wurtzite gallium(III) nitride (space group #186), tungsten at an interstitial site (W_i) by DD-RSH-CAM (remark: a lower state may be missing; this method missed its lab check on levels) => zero-phonon line for hole capture in charge state +2 2.00 eV, E_rel (h⁺ capture at q = +2) 1.31 eV, emission peak energy for radiative hole capture in charge state +2 0.69 eV, spectral width of the emission at room temperature (h⁺ capture, initial q = +2) 0.66 eV
second transition state in the aqueous oxidation of the Si-H bond of Si(GeH3)3-H (a cluster model of SiGe) by HO2⁻, 3 further explicit waters, etchant at 1 mol/L, multistep oxidation; at this point: H-O forms, Si-H breaks and O-O breaks by ωB97M-V/SMD//B3LYP-D4 (remark: probably too high, as this functional overestimates saddles with a long O-O bond) => Wiberg index of the scissile Si–H bond to the leaving group 0.60, q_IAO(central Si) 0.53 e, charge of the departing H atom in the intrinsic atomic orbital basis -0.09 e
polar orthorhombic (Pca21) Hf0.5Zr0.5O2 with Ca on 6.25% of the cation sites and W on 6.25% of the cation sites, fully relaxed, one Hf14Zr14Ca2W2O64 special quasirandom structure (SQS), single-domain, x_1 along the long axis and x_3 along P, with P referenced to fluorite by HSE06 (remark: not checked against measurements) => elastic constant C11 300 GPa, elastic constant C22 377 GPa, elastic constant C33 376 GPa, elastic constant C23 120 GPa, elastic constant C13 85 GPa, elastic constant C12 111 GPa
1,2,4-triazole adsorbed on W(110), with half a layer of O in threefold hollows (2×1), coverage 0.88 per nm², reacted: split into C2H2N3 (on W) and H (on W), 1 C-H bond opened by rev-vdW-DF2 (remark: not checked against measurements; other products may be lower) => adsorption energy of the reacted state relative to the gas-phase molecule (negative if exothermic) -1.94 eV
amorphous HfO2/amorphous Al2O3 heterostructure, O atom (bonded to 3 Hf at 2.03 to 2.12 Å; 2.8 Å from the defect's centre; 5.8 Å into the amorphous HfO2 from the interface) at interstitial H (charge -1; 4.2 Å into the amorphous HfO2 from the interface) in a stack by HSE06 ΔSCF (remark: atoms' shifts narrowly missed their lab check; one small model of the interface; includes a wider rearrangement of the stack) => O 1s core-level shift relative to the same atom in the defect-free structure -0.12 eV
amorphous-phase InGaZnO4, In atom (bonded to 6 O; 3.46 Å from the defect) at interstitial H (charge -1; as H on metal; nearest metals Zn at 1.6 Å, In at 2.1 Å, Zn at 2.8 Å, In at 3.0 Å and Ga at 3.3 Å) by LAK on r2SCAN geometries (remark: such values missed their lab check, which had only other elements; a learned potential made the glass; usually not the lowest form at this charge; the sign means little, as η is near 1) => ¹¹⁵In quadrupolar coupling constant C_Q 197 MHz
polar orthorhombic HfO2 doped with 50% Zr (cation-site basis), dopant-ordered by filling adjacent cation planes perpendicular to the Pca2_1 c axis in turn, free of stress, Hf16Zr16O64 per cell, coherent 180° polarization switching through the tetragonal (t) phase by r2SCAN+rVV10 => mean distance moved by the anions relative to the cations 0.573 Å, effective charge per anion over the polarisation reversal path -1.96 e
C at the asymmetric 70° grain boundary (10 -6 -4 1)/(8 -6 -2 -9) in hcp Ru, lowest arrangement found, 7.94 solute atoms per nm² by r2SCAN + Landauer transport (remark: this method missed its lab check on pure metals' clean boundaries; the solute changed the boundary's structure) => change in specific resistance relative to the clean grain boundary 0.111 fΩ m², ASR (area-specific resistance) 0.870 fΩ m², R̄ (incident from (10 -6 -4 1) grain) 55.2 %, R̄ (incident from (8 -6 -2 -9) grain) 60.5 %, conductance per area from the Landauer formula 0.6650 ×10¹⁵ S/m²
XeF2 on dried a-SiO2, free OH density 1.4 × 10¹⁴ cm⁻², with strained, exposed Si, associative (non-dissociative) adsorption at 0.69 nm⁻² by ωB97M-V//r2SCAN+rVV10 (remark: the same calculation in r2SCAN+rVV10 missed its lab check; one small patch, and a learned potential made the glass; the surface is metastable, as it has a lower form; at best metastable, as a reacted form is lower in r2SCAN+rVV10) => adsorption energy (negative if bound) -0.99 eV
cubic boron arsenide, hafnium-on-boron substitution (HfB), defect charge +1, Hf in a relaxed off-site position, scattering by free carriers excluded, 1e20 defects per cm³, at 300 K within the RTA by PBEsol (partly with r2SCAN force constants) + T-matrix and Boltzmann transport (remark: the same calculation in r2SCAN missed its lab check on dopants that give free carriers; from a small supercell, whose images affect the defect strongly) => upper cutoff frequency for 50% of the cumulative phonon thermal conductivity 1.5 THz, cutoff phonon mean free path for 50% accumulation of κ_lat 670 nm
gaseous Al(Me-amd)(C2H5)2, 10 Pa in 100 Pa of N2, Me-amd: N,N'-dimethylacetamidinate by unimolecular rate theory on r2SCAN-D4//PBE0-D3(BJ) (remark: the same calculation in ωB97M-V missed its lab check on main-group rates) => common logarithm of the total one-step unimolecular decomposition rate constant, in s⁻¹, at 100 °C -13.8, common logarithm of the total one-step unimolecular decomposition rate constant, in s⁻¹, at 200 °C -8.1, common logarithm of the total one-step unimolecular decomposition rate constant, in s⁻¹, at 300 °C -4.4, common logarithm of the total one-step unimolecular decomposition rate constant, in s⁻¹, at 400 °C -1.7, temperature for a total one-step unimolecular decomposition rate of 0.01 s⁻¹ 385 °C
Bi substituting for Se in free-standing monolayer 1T-PtSe2 by HSE06 (remark: such sites, shapes and spins missed their lab check) => total spin magnetisation (q = -1) 0.0 Bohr magnetons, d_NN(Bi–Pt), q = -1 2.71 Å, Bader charge of Bi for the defect in charge state -1 0.72 e
crystalline InGaZnO4 (R3m) at a substitutional Sb doping level of 3.1×10²¹/cm³ (In-site fraction 25%), gallium and zinc occupying different crystal layers, neutral dopant superlattice, r2SCAN cell parameters of the undoped host, SOC excluded by LAK on r2SCAN geometries (remark: not checked against measurements) => v_doped/v_undoped (conduction band velocity, supercell folding corrected, at the filling level for one electron per dopant) 0.92, Bloch spectral weight of the unfolded CB where E_F would lie if each dopant donated one electron 72 %, Sb character of the conduction band at the Fermi level corresponding to one electron per dopant 7.8 %, CB weight on replaced host atom (undoped, at E_F for n = N_dopant) 5.9 %
conversion of adsorbed CH2C(O)O and adsorbed oxygen into adsorbed CHC(O)O and adsorbed OH on Ir(211) by r2SCAN+rVV10//rev-vdW-DF2 (remark: not checked against measurements) => reaction energy relative to isolated adsorbed species, without coadsorbate interactions 0.03 eV
gas-phase dissociation SiMe2(nBu) → SiMe(nBu) + CH3 by r2SCAN-D4//ωB97X-D3(BJ) (remark: not checked against measurements) => bond dissociation energy at 0 K 2.81 eV
bare Cu(111), reaction C6H9* + H2O → hexyne + OH* at a full inhibitor layer of 3-hexyne (bound by hexyne → C6H9* + ½ H2; 2.7 per nm²), 1.48 nm² cell, gas at 10 Pa by transition-state theory on r2SCAN+rVV10 (remark: this method missed its lab check on layers' densities and losses; a higher saddle may lie on the way) => Arrhenius activation energy at 250 °C, relative to the adsorbed state 0.49 eV, lg(A/s⁻¹) for the forward reaction of the adsorbed reactant, T = 250 °C 10.6, log10 of the surface reaction rate constant relative to the adsorbed state, k in s⁻¹, T = 250 °C 5.9, log10 of the reverse rate constant in s⁻¹ at 250 °C 2.5, base-10 logarithm of the reactive sticking coefficient, 250 °C -5.8
the reaction CH3CH2CH3* → CH3CHCH3* + H* on Si-terminated tetragonal WSi2(112) by harmonic transition-state theory on RPBE//rev-vdW-DF2 => log10 of the backward rate constant in site⁻¹ s⁻¹ at 300 °C and unit coverages -6.6, log10 of the reactive sticking probability at 300 °C -18.1
gas-phase reaction AlFI2 → AlF + I2 by r2SCAN+rVV10//PBE0-D3(BJ) (remark: not checked against measurements) => enthalpy change for the reaction at 298 K 348.8 kJ mol⁻¹
TaN (space group P-6m2), dissolved Ni, rich limits set by the pure elements or spontaneous vacancies, ignoring other compounds by PBEsol on r2SCAN geometries (remark: the same calculation in r2SCAN missed its lab check; this route is in doubt) => activation energy for Ta-vacancy-mediated diffusion at equilibrium under Ta-rich conditions, referenced to the most stable site 6.26 eV, activation energy for Ta-vacancy-mediated diffusion at equilibrium under N-rich conditions, referenced to the most stable site 3.60 eV
orthorhombic Hf0.5Zr0.5O2 between TiN(111) electrodes with 5.6 more O per nm², O atom (bonded to 3 Ti at 2.21 to 2.28 Å and 2 Zr at 2.23 to 2.24 Å; 2.5 Å from the defect's centre; 1.4 Å outside the electrode's outer plane that the polarization points away from) at an O vacancy (3.8 Å into the orthorhombic Hf0.5Zr0.5O2 from the electrode's outer plane that the polarization points away from) in a stack by PBEsol ΔSCF on r2SCAN geometries (remark: atoms' shifts narrowly missed their lab check; one small model of the interface; the oxide has a head-to-head domain wall; the oxide's binding energies are probably too high) => E_B(O 1s) relative to E_F, calibrated to one measured peak 531.71 eV
β-gallium(III) oxide (space group #12), chromium-on-gallium substitution (CrGa), charge 0, spin 3/2, on the Ga site with 6 O at a mean 2.00 Å, about Cs symmetry, nucleus: Ga with 4 O at 1.83 to 1.87 Å, 3.35 Å from the atom with the most spin, mean of 2 alike by r2SCAN on HSE06 geometries (remark: the isotropic part lacks core polarization; in a test radical the isotropic part was over 25% off the all-electron value) => A_iso(⁶⁹Ga) 14.7 MHz, axial hyperfine coupling constant b of ⁶⁹Ga (with A∥ = a + 2b) 0.82 MHz
H adatom on the Mo(321) surface with an initial H areal density of 10.8 nm⁻², supercell area of 1.67 nm² by RPBE//rev-vdW-DF2 (remark: the same calculation in rev-vdW-DF2 missed its lab check on clean surfaces; the clean surface's cell may differ in width) => E_ads − E_ads(clean surface), positive if weaker 0.44 eV
amorphous form of HfF4, top Hf atom (originally bonded to 6 F) carrying 4 I (the surface has 4 F fewer), 1.39 nm² supercell by r2SCAN+rVV10 (remark: a state may be metastable; one site of one small amorphous model) => Hf Bader charge 2.28 e, total net charge on the ligands (Bader) -1.95 e, displacement of the Hf atom toward the vacuum 0.66 Å, shortest bond length between the Hf atom and the surface 2.13 Å, remaining surface coordination of the Hf atom, ligands excluded 2
beryllium–copper neutral-atom pair in isolation, lowest-energy electronic solution found, head-on encounter, energy as E_CM by scalar-relativistic r2SCAN (remark: not checked against measurements) => classical turning point at 1 eV 1.438 Å, classical turning point at 3 eV 1.326 Å, classical turning point at 10 eV 1.118 Å, classical turning point at 30 eV 0.891 Å, classical turning point at 100 eV 0.664 Å, classical turning point at 300 eV 0.4733 Å